Compound	Case	Functional	Remark	VBM depth below vacuum [eV]
gallium(II) selenide (GaSe)	atomically thin sheet, uniaxial strain of +0.5% parallel to the shortest primitive vector	HSE06@PBE	-	6.23
Sb2Te2Se	sheet, +1% biaxial strain in its plane	DFT (PBEsol)	-	5.03
Hf2Ti2S4TeSe3	sheet, +1.5% uniaxial strain along a shortest lattice vector	rSCAN	doubtful	5.77
Bi₃SbSe₆	atomically thin sheet	r2SCAN meta-GGA	doubtful	5.96